Computed values

Calculations on a sheet of monoclinic MoReSe4 (#8) (1L) with DFT (r2SCAN) yield a WF of 4.50 eV.
Calculations on a sheet of monoclinic BiSbSeTe2 (#10) (1L) with PBE+D3(BJ) yield a cleaving energy of 0.43 J m-2.
Calculations on a rhombohedral MgSiO3(11-20) slab (#161) (4.8 Å thick film) with SevenNet-l3i5+D3(BJ) (machine-learned potential) yield a surface energy of 1.50 J m-2.
With PET-OMat-S (machine-learned potential), we obtain for Th5Bi3 (P63/mcm) (remark: doubtful: the cell is unstable against strain in DFT) a shear modulus (VRH average) of 26.81 GPa, a VRH Young's modulus of 71.55 GPa, an elastic constant C11 of 116.7 GPa, an elastic constant C12 of 69.91 GPa, an elastic constant C13 of 31.82 GPa and an elastic constant C33 of 147.2 GPa.
Calculations on the (100) surface of Ga3PAs2 (I-4m2) (7.9 Å film) with PBEsol+D3 yield an IP of 5.05 eV.
With rVV10, we obtain for a (111) film of Cr (about 11 Å thick, with Fe for the outermost Cr) (remark: doubtful) a density of states N(E) averaged over approximately E_F ± 0.2 eV of 0.983 states/eV per atom, a spin polarisation near the Fermi level of -8.10 % and a largest single-site spin moment (m_max) of 2.051 μB.
With DFT (PBEsol), we obtain for a monoclinic InGaAl2P4(010) slab (#8) (9.8 Å thick film) an average nearest-neighbour interatomic distance of 2.364 Å, a slab thickness between the outermost nuclei of 8.538 Å and a minimum interatomic distance of 2.320 Å.
Calculations on antimony substituting for sulfur (SbS) in a sheet of In2SeS (11.1% Sb doping) with DFT (PBEsol) yield a thickness between the outermost atoms of 5.616 Å, an average of the 3 shortest interatomic distances from the doping site of 2.748 Å and a ΔA_atom/A_atom of 2.434 %.
Calculations on monoclinic InGa3As4 (#8) with MACE-MPA-0 (machine-learned potential) yield a cell volume per atom of 25.2 Å³ per atom.
With DFT (PBEsol), we obtain for the (10-10) surface of wurtzite InN (P63mc) (15.3 Å film) an IP of 5.19 eV.
Calculations on copper substituting for zinc (CuZn) (site 1 of 3) in monoclinic MgCd3Zn4O8 (#8) (25% Cu doping) with HSEsol yield a theoretical width of the largest electronic gap close to E_F of 1.805 eV, a theoretical ε(lowest unoccupied) − ε(highest occupied) of 1.805 eV, a total spin moment m_s of the cell of 1 μB and a largest single-site spin moment (m_max) of 0.743 μB.
With DFT (PBEsol), we obtain for a neutral Ni vacancy in NiO (R-3m) (28-atom cell) a total spin moment m_s of the cell of 0.001 μB and a largest single-site spin moment (m_max) of 1.265 μB.
Calculations on an orthorhombic CdBiS2Cl(001) slab (#62) (6.3 Å thick film) with DFT (PBEsol) yield an average nearest-neighbour interatomic distance of 2.594 Å, a slab thickness between the outermost nuclei of 4.846 Å and a minimum interatomic distance of 2.519 Å.
With HSE06@PBE, we obtain for a sheet of trigonal InGaSSe (#156) (layer count 2) a theoretical bandgap energy of 2.09 eV.
Calculations on a neutral aluminum monovacancy (VAl) (site 4 of 8) in rhombohedral Al8P7As (#160) (48 atoms per supercell) with DFT (PBE) (remark: doubtful: the moment doesn't fit the electron count, so bands are partly filled on this k-mesh) yield a total spin moment m_s of the cell of 2.009 μB and a largest single-site spin moment (m_max) of 0.243 μB.
With PET-MAD-S 1.6+D3(BJ) (machine-learned potential), we obtain for trigonal Pb3Si2GeC6 (#157) a shear modulus (VRH average) of 83.50 GPa, a VRH Young's modulus of 206.0 GPa, a highest phonon frequency at q = 0 for the cell used in the calculation of 785.2 cm-1 and an energy of mixing ΔE_mix (reference states: PbSiC2 and PbGeC2, both in space group P3m1) of -4.608 meV per atom.